1. HfMn5O6 (P-6): DFT-PBEsol (remark: not the ground state) density of states within about 0.4 eV of the Fermi level 0.665 states/eV per atom, spin polarisation near the Fermi level 23.38 %, largest spin moment on one atom 4.171 μB